Calculated properties

r²SCAN run on Ce4Rh12Si (space group Im-3m) finished: volume-normalised absorption cross-section of a small spherical particle in water over 400–700 nm = 11 μm²/μm³, volume-normalised absorption cross-section of a small spherical particle in water over 700–1350 nm = 5.1 μm²/μm³
r²SCAN run on Pd1 Pt3 Sc4 (space group P4/mmm) finished: volume-normalised absorption cross-section of a small spherical particle in water over 400–700 nm = 33 μm²/μm³, volume-normalised absorption cross-section of a small spherical particle in water over 700–1350 nm = 5.4 μm²/μm³
r²SCAN run on gamma2-AuZn3 finished: volume-normalised absorption cross-section of a small spherical particle in water over 400–700 nm = 8.8 μm²/μm³, volume-normalised absorption cross-section of a small spherical particle in water over 700–1350 nm = 4.2 μm²/μm³
r²SCAN run on InGa6Al (space group P4/mmm) finished: volume-normalised absorption cross-section of a small spherical particle in water over 400–700 nm = 2.1 μm²/μm³, volume-normalised absorption cross-section of a small spherical particle in water over 700–1350 nm = 0.72 μm²/μm³
r2SCAN+rVV10 run on Bi1 Se1 Sn4 Te2 (space group P2/m) finished: volume-normalised absorption cross-section of a small spherical particle in water over 400–700 nm = 8.5 μm²/μm³, volume-normalised absorption cross-section of a small spherical particle in water over 700–1350 nm = 1.9 μm²/μm³
r²SCAN run on Ba3 In8 Sn3 (space group Immm) finished: volume-normalised absorption cross-section of a small spherical particle in water over 400–700 nm = 13 μm²/μm³, volume-normalised absorption cross-section of a small spherical particle in water over 700–1350 nm = 4.1 μm²/μm³
r²SCAN run on La2 Pd3 Zn2 (space group Cmcm) finished: volume-normalised absorption cross-section of a small spherical particle in water over 400–700 nm = 18 μm²/μm³, volume-normalised absorption cross-section of a small spherical particle in water over 700–1350 nm = 5.4 μm²/μm³
r²SCAN run on Au2 Zn7 (space group P-3m1) finished: volume-normalised absorption cross-section of a small spherical particle in water over 400–700 nm = 8.7 μm²/μm³, volume-normalised absorption cross-section of a small spherical particle in water over 700–1350 nm = 2.6 μm²/μm³